First-principles data

| Crystal | Case | Functional | Remark | EB(Mo 3d5/2) (EF = 0, calibrated to one experimental line) [eV] | Mo 3d5/2 chemical shift referenced to the substrate's own Mo 3d5/2 line [eV] |
|---|---|---|---|---|---|
| Mo(110), with half a layer of O in threefold hollows (2×1) | surface Mo atom (bonded to O and 10 Mo, and to F of the adsorbate; 1.1 Å below the adsorbate-free surface's top heavy atom; one of 4 alike) beside reacted F2 (split into 2 × F (on Mo)), coverage 0.89 per nm² | RPBE ΔSCF on r2SCAN+rVV10 geometries | its lab check passed, but had no case like this; other products may be lower | 228.08 | 0.18 |